Calculated properties

an undercoordinated Si atom with one dangling bond and one bond each to Ge, O and Si in the vicinity of the interface of SiO2 with strained Si0.5Ge0.5(001) lattice-matched to Si (0.7 Å into the Si0.5Ge0.5 from interface 2, total charge 0, reaction: Si-H + H2O → Si-OH + H2) was studied in r²SCAN + harmonic transition-state theory (remark: one path at one site in one model; an end point may not be fully relaxed; only H's modes are counted; no tunnelling; not checked against measurements), where its kinetic isotope effect on the forward rate, hydrogen over deuterium (at 125 °C) equals 4.1, its kinetic isotope effect on the forward rate, hydrogen over deuterium (at 400 °C) equals 2.6, its kinetic isotope effect on the reverse rate, hydrogen over deuterium (at 125 °C) equals 1.9 and its kinetic isotope effect on the reverse rate, hydrogen over deuterium (at 400 °C) equals 1.9.